Computed values

According to B2GP-PLYP-D3(BJ)//ωB97X-D3(BJ), the gas-phase dissociation AlCl3(PMe3) → AlCl3 + PMe3 (remark: not checked against measurements) has a bond dissociation energy at 0 K of 1.66 eV.

According to r²SCAN-D4//ωB97X-D3(BJ), the gas-phase dissociation Al(nBu)Cl2 → AlCl2 + nBu (remark: not checked against measurements) has a bond dissociation energy at 0 K of 3.13 eV.

At the ωB97M-V//ωB97X-D3(BJ) level, the removal of one iodine atom from an isolated BFI2 molecule to leave BFI (remark: not checked against measurements) shows a bond dissociation energy at 0 K of 3.38 eV.

At the PBE0-D3(BJ)//ωB97X-D3(BJ) level, the gas-phase dissociation GaEt2Cl → GaEtCl + C2H5 (remark: not checked against measurements) shows a bond dissociation energy at 0 K of 2.81 eV.

According to B2GP-PLYP-D3(BJ)//ωB97X-D3(BJ), the gas-phase dissociation SnMe3(OH) → SnMe3 + OH (remark: not checked against measurements) has a bond dissociation energy at 0 K of 4.07 eV.

At the r²SCAN-D4//ωB97X-D3(BJ) level, the removal of one sulfur atom from an isolated TaS2 molecule to leave TaS (remark: not checked against measurements; a ground state's spin is unsure) shows a bond dissociation energy at 0 K of 5.72 eV.

At the CCSD(T)//ωB97X-D3(BJ) level, the dissociation of gaseous Sb(OH) into Sb and OH (remark: not checked against measurements) shows a bond dissociation energy at 0 K of 2.97 eV.

According to PBE0-D3(BJ)//ωB97X-D3(BJ), the removal of one fluorine atom from an isolated SiF2BrI molecule to leave SiFBrI (remark: not checked against measurements) has a bond dissociation energy at 0 K of 6.25 eV.

At the ωB97M-V//ωB97X-D3(BJ) level, the gas-phase dissociation Al(C5Me5)Me → Al(C5Me5) + CH3 (remark: not checked against measurements) shows a bond dissociation energy at 0 K of 1.01 eV.

According to B2GP-PLYP-D3(BJ)//ωB97X-D3(BJ), the reaction SiH(NH2)(g) → SiH(g) + NH2(g) (remark: not checked against measurements) has a bond dissociation energy at 0 K of 4.46 eV.

According to r²SCAN-D4//ωB97X-D3(BJ), the removal of one bromine atom from an isolated RuBr2(CO)2 molecule to leave RuBr(CO)2 (remark: not checked against measurements) has a bond dissociation energy at 0 K of 2.61 eV.

According to r²SCAN-D4//ωB97X-D3(BJ), the gas-phase dissociation Hf(OMe)2 → Hf(OMe) + OCH3 (remark: not checked against measurements) has a bond dissociation energy at 0 K of 4.82 eV.

At the r²SCAN-D4//ωB97X-D3(BJ) level, the gas-phase dissociation SiF3(StBu) → SiF2(StBu) + F (remark: not checked against measurements) shows a bond dissociation energy at 0 K of 6.71 eV.

According to PBE0-D3(BJ)//ωB97X-D3(BJ), homolytic cleavage of the Ir–S bond in gaseous IrS (remark: not checked against measurements; includes a large, rough spin-orbit shift) has a bond dissociation energy at 0 K of 4.21 eV.

According to ωB97M-V//ωB97X-D3(BJ), the removal of one chlorine atom from an isolated ZrCl(OH)3 molecule to leave Zr(OH)3 (remark: not checked against measurements) has a bond dissociation energy at 0 K of 5.15 eV.

At the B2GP-PLYP-D3(BJ)//ωB97X-D3(BJ) level, the reaction Fe(O2CH)2(g) → Fe(O2CH)(g) + O2CH(g) (remark: not checked against measurements; a ground state's spin is unsure) shows a bond dissociation energy at 0 K of 5.10 eV.

According to r²SCAN-D4//ωB97X-D3(BJ), the gas-phase dissociation SnCpCl3 → SnCl3 + Cp (remark: not checked against measurements) has a bond dissociation energy at 0 K of 1.98 eV.

According to ωB97M-V//ωB97X-D3(BJ), the reaction As(NCO)3(g) → As(NCO)2(g) + NCO(g) (remark: not checked against measurements) has a bond dissociation energy at 0 K of 3.24 eV.

According to PBE0-D3(BJ)//ωB97X-D3(BJ), the removal of one iodine atom from an isolated IrI3 molecule to leave IrI2 (remark: not checked against measurements; includes a large, rough spin-orbit shift; a ground state's spin is unsure) has a bond dissociation energy at 0 K of 1.47 eV.

At the r²SCAN-D4//ωB97X-D3(BJ) level, the gas-phase dissociation nPrSH → C2H5 + CH2SH (parent molecule: 1-propanethiol) (remark: not checked against measurements) shows a bond dissociation energy at 0 K of 3.08 eV.

According to r²SCAN-D4//ωB97X-D3(BJ), the gas-phase dissociation InCl3(CO) → InCl2(CO) + Cl (remark: not checked against measurements) has a bond dissociation energy at 0 K of 3.77 eV.

At the PBE0-D3(BJ)//ωB97X-D3(BJ) level, the gas-phase dissociation Ta(NtBu)(NEtMe)2 → Ta(NEtMe)2 + NtBu (remark: not checked against measurements) shows a bond dissociation energy at 0 K of 5.85 eV.

At the ωB97M-V//ωB97X-D3(BJ) level, the gas-phase dissociation GeCl3(OEt) → GeCl2(OEt) + Cl (remark: not checked against measurements) shows a bond dissociation energy at 0 K of 3.88 eV.

At the PBE0-D3(BJ)//ωB97X-D3(BJ) level, the gas-phase dissociation InH3(py) → InH2(py) + H (py: pyridine) (remark: not checked against measurements) shows a bond dissociation energy at 0 K of 3.01 eV.

According to B2GP-PLYP-D3(BJ)//ωB97X-D3(BJ), the gas-phase dissociation GeH3Ph → GeH3 + Ph (remark: not checked against measurements) has a bond dissociation energy at 0 K of 3.81 eV.

At the B2GP-PLYP-D3(BJ)//ωB97X-D3(BJ) level, the removal of one chlorine atom from an isolated TaCl3I molecule to leave TaCl2I (remark: not checked against measurements; a ground state's spin is unsure) shows a bond dissociation energy at 0 K of 4.53 eV.

According to r²SCAN-D4//ωB97X-D3(BJ), the gas-phase dissociation IrCp(CO)(NH3) → IrCp(CO) + NH3 (remark: not checked against measurements; a ground state's spin is unsure) has a bond dissociation energy at 0 K of 1.43 eV.

At the r²SCAN-D4//ωB97X-D3(BJ) level, the gas-phase dissociation SiMe3(dmae) → SiMe2(dmae) + CH3 (dmae: 2-dimethylaminoethoxo) (remark: not checked against measurements) shows a bond dissociation energy at 0 K of 3.59 eV.

At the B2GP-PLYP-D3(BJ)//ωB97X-D3(BJ) level, the removal of one hydrogen atom from an isolated WH2Cl4 molecule to leave WHCl4 (remark: not checked against measurements) shows a bond dissociation energy at 0 K of 1.98 eV.

At the B2GP-PLYP-D3(BJ)//ωB97X-D3(BJ) level, the reaction TeO(OH)(g) → TeO(g) + OH(g) (remark: not checked against measurements) shows a bond dissociation energy at 0 K of 2.65 eV.

At the ωB97M-V//ωB97X-D3(BJ) level, the gas-phase dissociation MoCp2H2 → MoCp2H + H (remark: not checked against measurements) shows a bond dissociation energy at 0 K of 2.77 eV.

At the B2GP-PLYP-D3(BJ)//ωB97X-D3(BJ) level, the gas-phase dissociation TaCl3(OiPr) → TaCl2(OiPr) + Cl (remark: not checked against measurements) shows a bond dissociation energy at 0 K of 4.34 eV.